Calculated properties

At the HSE06+D3 level, a sheet of WMoS2Te2 (P2/m) (1 layer) shows a calculated band gap of 1.7 eV.

According to GW (G₀W₀@r2SCAN), orthorhombic perovskite CaHfS3 has a calculated band gap of 2.5 eV.

At the r2SCAN-L level, BaSrF2 (R-3m) shows a calculated band gap of 0.0 eV.

According to HSEsol, Ag2Cu2Ru3 (No. 2) has a calculated band gap of 0.0 eV.

According to DFT-HSE06, MgAg2SiTe4 (I-42m) has a calculated band gap of 1.5 eV.

According to DFT-HSE06, As2Ir2Sc (No. 69) has a calculated band gap of 0.0 eV.

At the vdW-DF3-opt2 level, a (100) slab of AlBN2 (No. 115) (slab thickness = 12.6 Å) shows a calculated band gap of 2.3 eV.

At the DFT-HSE06 level, Sc2S (P63/mmc) shows a calculated band gap of 0.0 eV.

According to DFT-HSE06, a (100) slab of AsAuO4 (No. 82) (slab thickness = 15.1 Å) has a calculated band gap of 3.4 eV.

At the DFT-HSE06 level, a (11-20) slab of ordered InAs0.2Sb0.8 (No. 166) (slab thickness = 4.2 Å) shows a calculated band gap of 0.0 eV.

According to HISS, Rh2YZn2 (No. 127) has a calculated band gap of 0.0 eV.

At the HSE12 level, a (100) slab of As2LaNi (No. 129) (slab thickness = 9.9 Å) shows a calculated band gap of 0.0 eV.

According to DFT-PBEsol, a film, in (0001) orientation, of Au3CaZn3 (roughly 10 angstroms thick, using the ordered phase's crystallographic axes, outermost calcium atoms replaced by strontium) has a calculated band gap of 0.0 eV.

At the r2SCANh level, Ge2Bi3SbTe8 (Pm) shows a calculated band gap of 1.0 eV.

According to HISS, the (10-10) surface of Rb2LiCrI6 (P-3m1) (6.8 Å film) has a calculated band gap of 2.4 eV.

According to DFT-r2SCAN, a (110) slab of InIr2Mg (No. 225) (slab thickness = 8.9 Å) has a calculated band gap of 0.0 eV.

At the DFT-HSE06 level, a film, in (101) orientation, of Al4GePt (roughly 14 angstroms thick, using the ordered phase's crystallographic axes, outermost aluminum atoms replaced by gallium) shows a calculated band gap of 0.0 eV.

At the DFT-HSE06 level, the (11-20) surface of Ni3Cu (R-3m) (6.2 Å film) shows a calculated band gap of 0.0 eV.

According to optB88-vdW, a film, in (0001) orientation, of Co3V (~14 Å thick, outermost Co replaced by Ni) has a calculated band gap of 0.0 eV.

At the PBEsol+D3(BJ) level, Lu3TeSe2H3 (R32) shows a calculated band gap of 1.2 eV.

At the DFT-PBEsol level, a (100) slab of ordered CdSe0.5Te0.5 (No. 129) (slab thickness = 4.2 Å) shows a calculated band gap of 0.5 eV.

According to HSEsol, ordered MoAs0.75P0.25 (No. 6) has a calculated band gap of 0.0 eV.

According to DFT-PBEsol, Cu2Ag7 (P-31m) has a calculated band gap of 0.0 eV.

At the HSE06@PBE level, AlGaLi2Te4 (No. 82) shows a calculated band gap of 2.4 eV.

At the AM05 level, As2In6NSb3 (No. 8) shows a calculated band gap of 0.0 eV.

At the vdW-DF3-opt1 level, a (010) slab of CGe2Si2 (No. 8) (slab thickness = 5.4 Å) shows a calculated band gap of 0.0 eV.

At the HISS+SOC level, BaMgO2 (No. 62) shows a calculated band gap of 5.5 eV.

According to DFT-HSE06, the (110) surface of Ti2Mo2Ru (I4/mmm) (4.4 Å film) has a calculated band gap of 0.0 eV.

According to DFT (LDA), a sheet of AsSe2 (C2/m) (5 layers) has a calculated band gap of 0.6 eV.

At the DFT-HSE06 level, the (100) surface of RhCo5Ni2 (Pmmn) (8.1 Å film) shows a calculated band gap of 0.0 eV.

At the DFT-HSE06 level, Al2Co3Ga2Ir (No. 47) shows a calculated band gap of 0.0 eV.

At the HISS level, Pb4Se2SnTe3 (No. 12) shows a calculated band gap of 0.8 eV.